Within GGA-PBEsol, InTlTe (No. 62) is found to have a formation energy of -0.16 eV per atom.

tungsten phosphide (WP) (No. 187) was studied in GGA-PBEsol, where its formation energy equals -0.48 eV per atom.

Within DFT-LDA, Pb2SiC (P-6m2) is found to have a formation energy of 1.74 eV per atom.

Within r²SCAN, InB2Sb3 (No. 44) is found to have a formation energy of 0.31 eV per atom.

Within GGA-PBEsol, InGa3Sb2P6 (No. 115) is found to have a formation energy of 0.03 eV per atom.

Within MACE-MPA-0 (machine-learned potential), Ag2CoSn (No. 216) is found to have a formation energy of 0.21 eV per atom.

In6S2Se3Te4 (No. 8) was studied in PBE+D3(BJ), where its formation energy equals -0.41 eV per atom.

Within DFT-LDA, MgPb4Se3Te2 (Cm) (remark: doubtful: it includes the strain energy of another functional's geometry) is found to have a formation energy of -0.58 eV per atom.

Within PET-OMat-S (machine-learned potential), enargite-type copper thiophosphate is found to have a formation energy of -0.28 eV per atom.

Within PET-OMat-S (machine-learned potential), Ga2AlN3 (No. 12) is found to have a formation energy of -0.43 eV per atom.

β-tin(IV) nitride (initialized in the P63 phase) was studied in MACE-MPA-0 (machine-learned potential), where its formation energy equals 0.24 eV per atom.

Within SevenNet-l3i5 (machine-learned potential), PtNi3Pb2Si2 (No. 6) is found to have a formation energy of -0.29 eV per atom.